Simulation summary

| Compound | Space group | System | Theory | Result |
|---|---|---|---|---|
| Ni2Cu3 | I4/mmm | (110) surface, film 5.3 angstroms in thickness | PBEsol | average nearest-neighbor distance 2.449 angstrom; film thickness measured between the outermost atomic centers 3.520 angstrom; shortest interatomic distance 2.430 angstrom |
| HfZrCN | R3m | (11-20) surface, film 6.5 angstroms in thickness | PBEsol | average nearest-neighbor distance 2.130 angstrom; film thickness measured between the outermost atomic centers 4.803 angstrom; shortest interatomic distance 2.093 angstrom |
| α-Sr2VO4 | I4/mmm | (001) surface, film 12.6 angstroms in thickness | PBEsol | average nearest-neighbor distance 2.101 angstrom; film thickness measured between the outermost atomic centers 10.24 angstrom; shortest interatomic distance 1.891 angstrom |
| InAlPSb | R3m | (11-20) surface, film 8.5 angstroms in thickness | PBE | average nearest-neighbor distance 2.525 angstrom; film thickness measured between the outermost atomic centers 7.769 angstrom; shortest interatomic distance 2.374 angstrom |
| CoPd | Fd-3m | (001) surface, film 5.6 angstroms in thickness | PBE | average nearest-neighbor distance 2.475 angstrom; film thickness measured between the outermost atomic centers 3.883 angstrom; shortest interatomic distance 2.285 angstrom |
| Cu2InAlO4 | P-3m1 | (11-20) surface, film 7.7 angstroms in thickness | PBEsol | average nearest-neighbor distance 1.873 angstrom; film thickness measured between the outermost atomic centers 6.631 angstrom; shortest interatomic distance 1.791 angstrom |
| Ti2PtNiSi2 | Pmc21 | (010) surface, film 14.5 angstroms in thickness | PBE | average nearest-neighbor distance 2.432 angstrom; film thickness measured between the outermost atomic centers 13.01 angstrom; shortest interatomic distance 2.303 angstrom |
| Sc2O3 | P-3m1 | (10-11) surface, 10.3 Å film | PBEsol | average nearest-neighbor distance 1.973 angstrom; film thickness measured between the outermost atomic centers 9.675 angstrom; shortest interatomic distance 1.887 angstrom |
| InGaAsBi | R3m | (11-20) surface, film 11.0 angstroms in thickness | PBEsol | average nearest-neighbor distance 2.560 angstrom; film thickness measured between the outermost atomic centers 9.509 angstrom; shortest interatomic distance 2.414 angstrom |
| AuGa | Pnma | (010) surface, film 7.5 angstroms in thickness | PBE | average nearest-neighbor distance 2.614 angstrom; film thickness measured between the outermost atomic centers 5.794 angstrom; shortest interatomic distance 2.610 angstrom |
| L12 Pd3Fe | - | (111) surface, film 8.8 angstroms in thickness | PBEsol | average nearest-neighbor distance 2.611 angstrom; film thickness measured between the outermost atomic centers 6.655 angstrom; shortest interatomic distance 2.601 angstrom |
| CrB-type VB | Cmcm | (001) surface, 4.5 Å film | PBE | average nearest-neighbor distance 1.970 angstrom; film thickness measured between the outermost atomic centers 2.868 angstrom; shortest interatomic distance 1.751 angstrom |
| ZrO2 | Pnma | (001) surface, film 19.4 angstroms in thickness | PBEsol | average nearest-neighbor distance 1.991 angstrom; film thickness measured between the outermost atomic centers 17.84 angstrom; shortest interatomic distance 1.938 angstrom |
| PtPdCo2 | Pmmm | (110) surface, 8.7 Å film | PBE | average nearest-neighbor distance 2.540 angstrom; film thickness measured between the outermost atomic centers 6.668 angstrom; shortest interatomic distance 2.456 angstrom |
| Mo | Im-3m | (110) surface, 4.5 Å film | PBE | average nearest-neighbor distance 2.559 angstrom; film thickness measured between the outermost atomic centers 2.012 angstrom; shortest interatomic distance 2.559 angstrom |
| Pt2SSe2Te | Cm | (010) surface, film 3.8 angstroms in thickness | PBEsol | average nearest-neighbor distance 2.323 angstrom; film thickness measured between the outermost atomic centers 3.260 angstrom; shortest interatomic distance 2.224 angstrom |
| TaW2MoN4 | P3m1 | (11-20) surface, 5.7 Å film | PBE | average nearest-neighbor distance 2.078 angstrom; film thickness measured between the outermost atomic centers 4.099 angstrom; shortest interatomic distance 2.052 angstrom |
| AgO | P42/mmc | (101) surface, film 8.3 angstroms in thickness | PBEsol | average nearest-neighbor distance 2.046 angstrom; film thickness measured between the outermost atomic centers 6.568 angstrom; shortest interatomic distance 2.004 angstrom |
| GeSiO4 | P-421m | (100) surface, film 6.5 angstroms in thickness | PBE | average nearest-neighbor distance 1.771 angstrom; film thickness measured between the outermost atomic centers 6.246 angstrom; shortest interatomic distance 1.712 angstrom |
| AgCu | P4/nmm | (110) surface, 4.0 Å film | r2SCAN | average nearest-neighbor distance 2.494 angstrom; film thickness measured between the outermost atomic centers 2.092 angstrom; shortest interatomic distance 2.349 angstrom |
| PtPb4 | Ccce | (001) surface, 6.7 Å film | PBEsol | average nearest-neighbor distance 2.723 angstrom; film thickness measured between the outermost atomic centers 5.207 angstrom; shortest interatomic distance 2.688 angstrom |
| FeB-type HfSi | Pnma | (001) surface, film 13.1 angstroms in thickness | PBE | average nearest-neighbor distance 2.572 angstrom; film thickness measured between the outermost atomic centers 12.15 angstrom; shortest interatomic distance 2.431 angstrom |
| HfTa2C3 | P-3m1 | (10-10) surface, 5.5 Å film | PBEsol | average nearest-neighbor distance 2.037 angstrom; film thickness measured between the outermost atomic centers 4.310 angstrom; shortest interatomic distance 1.983 angstrom |
| Mo2SSe3 | P2/m | freestanding sheet, 1 ML | PBE+D3(BJ) | average nearest-neighbor distance 2.465 angstrom; z_max − z_min of the atomic positions 3.402 angstrom; lattice constant a 3.247 angstrom; b lattice parameter 5.620 angstrom |